Calculated properties

The (110) surface of NbMnRuIr (space group F-43m) (8.7 Å film) was studied in vdW-DF, where its density of states within about 0.2 eV of the Fermi level equals 0.770 states/eV per atom, its spin polarisation near the Fermi level equals 21.78 % and its largest spin moment on one atom equals 3.785 μB.

A neutral Se-on-S antisite (next to 1 Cd and 3 Mg) in ordered Mg0.2Cd0.8S0.6Se0.4 (space group P1) (30 atoms/cell) was studied in HISS, where its calculated widest gap near the Fermi level equals 2.215 eV and its calculated gap between filled and empty levels equals 2.215 eV.

Within SevenNet-l3i5 (machine-learned potential), PdSc6Si2 (space group P-62m) (remark: without LO-TO splitting) is found to have a top optical phonon of 242 cm⁻¹.

Within MS0, Ga on the Si site (9-fold site) in La5Si3O (space group Fmmm) (1 in every 12 substituted) (remark: doubtful: it includes the strain energy of another functional's geometry) is found to have a substitution energy of 0.17 eV.